When gaseous Zr(OiPr)4 (name: tetraisopropoxozirconium) is calculated with binary-encounter-Bethe (BEB) theory on G0W0 levels//ωB97X-D3(BJ) (remark: not checked against measurements), the total cross section for ionization by electron impact at 10 eV is 0.116 Å², the total cross section for ionization by electron impact at 12 eV is 1.46 Å², the total cross section for ionization by electron impact at 15 eV is 5.81 Å², the total cross section for ionization by electron impact at 20 eV is 16.3 Å², the total cross section for ionization by electron impact at 30 eV is 31.5 Å² and the total cross section for ionization by electron impact at 50 eV is 44.4 Å². When OSi2≡Si• centre near the SiO2 interface on Si(001) (model 3) (0.7 Å into the Si from interface 2, total charge 0, reaction: Si-H + HF → Si-F + H2) is calculated with RPBE (remark: one path at one site in one model; an end point may not be fully relaxed; the path dips below its end; the products have a lower arrangement; not checked against measurements), the final-state energy E_FS measured from the neutral passivated site and gas-phase HF at infinite separation is 0.49 eV. When the point defect C_{i} in cubic indium phosphide (space group F-43m) (neutral, 2 unpaired electrons, 1e20 defects/cm³) is calculated with HSE06 (partly with r2SCAN force constants) + T-matrix and Boltzmann transport (remark: the same calculation in r2SCAN missed its lab check; leaves out scattering by the defect's spin or reorientation; rough, as an atom is too loosely held to be harmonic), the lattice thermal conductivity at 300 K with defect scattering from force-constant changes only (defect mass neglected) is 26.0 W/m·K. We ran a collision-limit estimate on ωB97M(2)//PBE0-D3(BJ) on the gas-phase reaction In(C5Me5) → In + C5Me5 (remark: not checked against measurements; spin-orbit coupling is treated only roughly) and found that its log10 of the upper limit to the high-pressure-limit rate constant (s⁻¹) at 200 °C is -15.0, its log10 of the upper limit to the high-pressure-limit rate constant (s⁻¹) at 300 °C is -9.5 and its log10 of the upper limit to the high-pressure-limit rate constant (s⁻¹) at 400 °C is -5.6. We ran HISS on interstitial H near the interface of amorphous Al2O3 on ZnO(11-20) (4.2 Å into the amorphous Al2O3 from interface 2, bonded to 1 O at charge +1, bonded to 1 Al at charge -1, Fermi level at the VBM of ZnO, against H2 molecules) (remark: one site in one model; includes a wider rearrangement of the stack; not checked against measurements) and found that its formation energy (q = -1) is 4.36 eV. We ran ωB97M-V//ωB97X-D3(BJ) on the gas-phase protolysis TaH3Cp2 + CH3SH → TaH2(CH3S)Cp2 + H2 (remark: this method missed its lab check on transition metals' reaction enthalpies) and found that its H(products) − H(reactants) at 298 K is -43.9 kJ/mol, its free enthalpy of reaction Δ_rG at 100 °C and 1 bar is -24.4 kJ/mol, its free enthalpy of reaction Δ_rG at 200 °C and 1 bar is -19.1 kJ/mol, its free enthalpy of reaction Δ_rG at 300 °C and 1 bar is -14.0 kJ/mol and its free enthalpy of reaction Δ_rG at 400 °C and 1 bar is -9.0 kJ/mol. When the aqueous oxidation of the Ge-Ge bond of Ge(OGeH3)(GeH3)2-GeH3 (a cluster model of germanium under its native oxide) by peracetic acid (3 further explicit waters, etchant at 1 mol/L, multistep oxidation) is calculated with B3LYP-D4/C-PCM (remark: this method missed its lab check; ωB97M-V's barriers for Ge and SiGe are far above those from measured etch rates), the free energy rise between the two structures that determine the ωB97M-V barrier (25 °C) is 73.8 kJ/mol. When perovskite BaTiO3 with 1 Na for Ba and 1 Ta for Ti in 8 formula units (one quasi-random cell, stress-free, space group Cm, pseudocubic axes a ≤ b ≤ c, single domain at 0 K and fixed strain) is calculated with DFT-LDA (remark: the same calculation in r2SCAN+rVV10 missed its lab check; seems to include a switch that may be irreversible; the cell is polar, so this may be a frozen ferroelectric's response), the b-axis large-signal dielectric constant κ for a ±1 MV/cm field swing is 240, the induced polarization along b at 1 MV/cm (stiffer sense) is 5.63 μC cm⁻², the stored energy density U under an electric field of 1 MV/cm in the less polarizable sense along b is 2.63 J/cm³, the induced polarisation along the b axis at 1 MV/cm (softer polarity) is 36.71 μC cm⁻² and the W_st (1 MV/cm, E ∥ b, softer sense) is 2.20 J/cm³. We ran r²SCAN on an O atom (bonded to 3 In and 1 Zn; 3.53 Å from the defect) at an O vacancy holding two H (charge +2; as one H on metal and a hydroxyl; the missing O was bonded to 3 In and 1 Zn; nearest metals Zn at 1.7 Å, In at 2.0 Å, In at 2.6 Å, In at 3.0 Å and In at 3.6 Å) in amorphous In-Zn oxide (In:Zn = 1:3) (remark: such values missed their lab check; a learned potential made the glass) and found that its ¹⁷O QCC (C_Q) is -1.70 MHz and its electric field gradient asymmetry parameter is 0.16. When Fe substituting for Ga at the Sb core of a 90° Shockley partial in gallium antimonide (space group F-43m) (Burgers vector 1/6⟨112⟩, line along ⟨110⟩, glide plane (111), core structure: glide set, with the double-period reconstruction, one defect per 17.3 Å of line) is calculated with r²SCAN, the distance between Fe and its closest neighboring atom at the core, charge -1 is 2.63 Å, the Löwdin atomic charge of Fe at the dislocation core (defect charge state -1) is 0.84 e, the Hirshfeld magnetic moment of Fe at the dislocation core in charge state -1 is 3.31 μB, the distance r from the core center, most stable site, charge state -1 is 0.6 Å and the Voronoi excess volume, before segregation, of its most favourable core site at charge -1 is 2.0 %. We ran ωB97M-V/C-PCM//B3LYP-D4 on Ge–Sn oxidation by H2O2(aq) in GeSn modeled as the GeH2(OH)-SnH3 cluster (3 further explicit waters, etchant at 1 mol/L, multistep oxidation) (remark: this method missed its lab check) and found that its largest free energy barrier at 25 °C measured from the reactants or any preceding minimum is 130.0 kJ/mol and its per-bond log10 TST rate (rate in s⁻¹) for 1 M etchant at T = 25 °C is -10.0. When the 13 non-hydroxyl O atoms (those within 4 Å of the defect) at interstitial H (charge -1; as a hydroxyl; nearest metals Zn at 2.5 Å, In at 2.6 Å, In at 2.6 Å, In at 2.7 Å and In at 3.1 Å) in amorphous InZnO_x (In/Zn = 5/1) is calculated with r²SCAN (remark: not checked against measurements; a learned potential made the glass; it may ionize in a larger cell; metals trap two of the electrons, and in HSE06 such forms are almost never as stable as charge +1; includes a lasting rearrangement of the glass; without the cell's charged background, about 0.2 eV higher per unit of positive charge), the mean O 1s binding energy shift in the initial-state approximation, relative to the same atoms without the defect is -0.09 eV. We ran RPBE on rescaled rev-vdW-DF2 geometries on outward diffusion of F at the Ru(10-11) surface (1.5 F atoms/nm², from its most stable site 2.15 to 4.3 Å deep to that up to 2.15 Å deep) (remark: not checked against measurements; metastable, as a structure with a displaced host atom lies lower; the saddle leads to a state with a displaced host atom) and found that its overall energy barrier without zero-point correction is 0.56 eV. When Mn_{Ga}–V_{N} in wurtzite gallium nitride (space group P6_3mc) (charge -1, spin 2, about C1 symmetry, nucleus: Ga with 3 N at 1.95 to 1.98 Å, 2.83 Å from the atom with the most spin) is calculated with r2SCAN on HSE06 geometries (remark: may be spin-contaminated), the C_Q(⁶⁹Ga) is 18.4 MHz and the net spin within the atom's Voronoi cell is -0.028 electrons. When C at the coincidence interface of Rh(111) with TiN(001) (one solute atom per 1.00 nm², matched at 16:11 surface cells, rotated by 4.3°, TiN strained by 2.4% and -0.8%) is calculated with GGA-PBEsol (remark: the same calculation in r2SCAN missed its lab check; an idealized interface, with no sites tried inside the TiN), the change in ideal work of separation per segregant atom, Rice-Wang thermodynamic model, segregant on the Rh fracture surface (negative if embrittling) is 0.14 eV. When an O vacancy near the interface of Al2O3 on As-terminated GaAs(001) (1.8 Å into the amorphous Al2O3 from interface 1, the upper As-terminated (001) face of GaAs against Al2O3, at a site bonded to 3 Al) is calculated with HSE (remark: one site in one model), the total spin magnetic moment (q = -2) is 0.00 μB and the closest Al–Al distance across the vacancy at charge -2 is 2.63 Å. When a Zr atom (bonded to 5 O at 2.09 to 2.22 Å and 1 Al at 3.03 Å; 2.0 Å from the defect's centre; 0.9 Å into the amorphous ZrO2 from the interface) at an O vacancy (charge -1; spin moment 1 μB; 0.1 Å into the amorphous Al2O3 from the interface) in a stack of bilayer of a-ZrO2 on top of a-Al2O3 is calculated with HSE (remark: one small model of the interface), the q_Zr (IAO, ground state) is 1.30 e. When a Ga atom (neighbours O at 1.86, 1.97, 2.04 and 2.09 Å; H at 1.60 Å; nearest metal Zn at 2.91 Å; 1.6 Å from the defect) at an O vacancy holding two H (charge 0; as two H on metals; the missing O was bonded to 2 Ga and 2 Zn; nearest metals Zn at 1.7 Å, Ga at 2.0 Å, Ga at 2.2 Å, Zn at 2.4 Å and Zn at 3.5 Å) in amorphous GaZnO_x (Ga/Zn = 2/1) is calculated with r2SCAN ΔSCF (remark: not checked against measurements; a learned potential made the glass), the Ga 2p core-level shift (CLS) from the mean Ga binding energy in the pristine film is -0.11 eV. When an ordered monolayer of the carboxylic acid C13H26O2 (R-COOH → RCOO* + ½ H2, R = dodecyl) on bare Cu(110) (3.72 molecules per nm², 1 per cell) is calculated with r2SCAN+rVV10 on rev-vdW-DF2 geometries (remark: not checked against measurements), the Φ_bare is 4.55 eV. We ran HSE06 on r2SCAN geometries on P63mc ZnO containing 2.6×10²¹ cm⁻³ of As_Zn substitutional defects (6.25% of Zn sites) (periodic array of neutral dopants, at the undoped r2SCAN lattice, site symmetry m, no spin-orbit coupling) (remark: this method missed its lab check) and found that its optical effective mass along the c axis (undoped host, rigid bands, same electron concentration) is 0.538 m₀ and its conductivity effective mass perpendicular to c (pristine host, rigid-band model, same electron density) is 0.557 m₀. We ran DD-r2SCAN on Cd_{Ga}–Cd_{Ga} in zinc-blende gallium phosphide (in its lowest form at each charge) (remark: the pair may not be bound; not checked against measurements) and found that its lowest principal value of the force dipole tensor at defect charge q = -2, Fermi level at the top of the valence band (positive when it dilates the crystal) is 9.8 eV, its intermediate principal component of the defect elastic dipole in charge state -2, Fermi energy at the valence-band maximum, positive for a defect that expands the host is 10.6 eV and its P_max(q = -2, E_F = E_VBM), largest eigenvalue of the elastic dipole tensor (positive = expansion) is 11.2 eV. We ran r²SCAN on an O atom (bonded to 3 In at 2.04 to 2.11 Å) (the lower in coupling of 2 such) in a-In2O3 (defect-free, quenched sample 5) (remark: such values missed their lab check; a learned potential made the glass) and found that its ¹⁷O QCC (C_Q) is 4.93 MHz and its electric field gradient asymmetry parameter is 0.76. We ran r2SCAN+rVV10 on a wurtzite Al0.67Sc0.33N(0001) film sandwiched between two Ir(111) electrodes under short-circuit boundary conditions (8 cation planes thick, ordered alloy with zigzag chains of the rarer cation, fcc Ir strained to fit the film, abrupt single-domain model, polarized from bottom to top, with one N moved from the film's outermost layer into the electrode at the top interface, one per 55 Å², neutral cell, planes counted from the interface that the polarization points away from) (remark: not checked against measurements) and found that its mean Bader charge per cation in cation plane 7 is 2.22 e and its mean Bader charge per cation in cation plane 8 is 2.10 e. We ran r2SCAN+rVV10 on the band of the skeletal bend at C bonded to three C and Ru (the higher in wavenumber of 2 such; one mode per cell) at the reacting site after the step Ru(dmbd)(CO)3 → Ru(dmbd)(CO)2* + CO (dmbd = 2,3-dimethylbutadiene) on α-Al2O3(0001) (hydroxylated, bridging OH: 15.3 nm⁻²) (1.4 nm² cell) (remark: such values missed their lab check in r2SCAN+rVV10; the product may have lower forms) and found that its harmonic frequency is 618 cm⁻¹. When an O atom (bonded to 1 Si at 1.60 Å and 1 Ta at 1.88 Å with an angle of 176°; 3.1 Å from the defect's centre; 1.8 Å into the amorphous SiO2 from the electrode's outer plane) at O on N's site (in the electrode's outer plane) in a stack of amorphous SiO2 between TaN(001) electrodes with 4.0 more O per nm² is calculated with PBEsol ΔSCF on r2SCAN geometries (remark: atoms' shifts narrowly missed their lab check; one small model of the interface), the O 1s core-level shift relative to the same atom in the defect-free structure is 0.18 eV, the initial-state part of the defect-induced O 1s BE shift (same atom, with vs. without the defect) is 0.17 eV and the O 1s chemical shift due to final-state effects, relative to the same atom in the defect-free system is 0.01 eV. We ran r2SCAN+rVV10 on the reaction O-H* + Zr(MeCp)2Me(OMe) → O-Zr(MeCp)2(OMe)* + CH4 (first ligand exchange) on (-111) surface of monoclinic ZrO2, hydroxylated with 4.5 bridging OH per nm² (1.33 nm² cell) and found that its vibrational zero-point contribution to the energy barrier from the adsorbed state is -0.14 eV, its ZPE correction to the TS energy (relative to separated reactants) is -0.11 eV and its ZPE(separated products) − ZPE(separated reactants) is -0.05 eV. We ran r2SCAN+rVV10//rev-vdW-DF2 on AlClI3 adsorbed on the (100) facet of NiAl with Al as the terminating layer (remark: the same calculation in rev-vdW-DF2 missed its lab check; an adsorbate has partly split; some starts fell apart, so it may be short-lived) and found that its formation energy w.r.t. Al(s) + HCl(g) + HI(g) + H2(g) is -8.28 eV. We ran transition-state theory on PBEsol with r2SCAN+rVV10's prefactor on a single Co adatom on one pseudomorphic layer of Cu grown on Ir(111) (remark: not checked against measurements; the added element's arrangement is assumed; only a scale, as the barrier is under 3 kT) and found that its surface-diffusion hop rate per path, lowest-barrier direction, 250 °C is 2.3e+11 s⁻¹ and its surface-diffusion hop rate per path, lowest-barrier direction, 400 °C is 3.9e+11 s⁻¹. We ran rev-vdW-DF2//r2SCAN+rVV10 on the etch step Br2(g) → Br (on a further Si) + Br (on a further Si), with the surface's Si-Si parted (the first reaction of Br2 near the Si-Si back bond of (*Si)SiF3; once the site has reacted with 2 F2) on F/Si(100)-(2×1) with F-Si-Si-F dimers (1.18 nm² cell) (remark: r2SCAN+rVV10 missed its lab check on barriers; another bond may react more easily) and found that its activation barrier relative to the adsorbed reactants is 0.42 eV, its transition-state energy minus the sum of the isolated reactant energies is 0.18 eV, its energy barrier for the reverse reaction is 2.70 eV and its overall forward barrier (maximum energy rise between any two states in reaction order) is 0.42 eV. We ran r2SCAN-D4/SMD//B3LYP-D4 on the aqueous reaction C2H8O2Si2 (SMILES C[Si]1(C)O[SiH2]O1) + HF → SiF(CH3)2(OSiH2OH) (undissociated molecules at 1 mol/L in pure water, no explicit solvent) (remark: checked against only a few measurements; the continuum hydrates HF too weakly) and found that its free energy of reaction ΔG_r (T = 25 °C) is -124.0 kJ/mol. When HfS2:Cl (space group P-3m1) with Cl substituting 1.04% of S, [Cl_S] = 3.1×10²⁰ cm⁻³ (bulk layered crystal, periodic array of neutral dopants, at the undoped r2SCAN+rVV10 lattice, no spin-orbit coupling) is calculated with r2SCAN on r2SCAN+rVV10 geometries (remark: not checked against measurements), the E_F − E_C (undoped host with the same number of electrons in jellium) is 0.075 eV. We ran r2SCAN on HSE06 geometries on Si on Y's site next to Si on Y's site in cubic Y2O3 (space group Ia-3) (charge +1, spin 1/2, on the Y site with 6 O at a mean 2.28 Å and the Y site with 6 O at a mean 2.28 Å, about C1 symmetry, nucleus: Si with 4 O at 1.65 to 1.70 Å, part of the defect, 3.63 Å from the atom with the most spin) (remark: this charge is never the stable one) and found that its net spin within the atom's Voronoi cell is 0.001 electrons.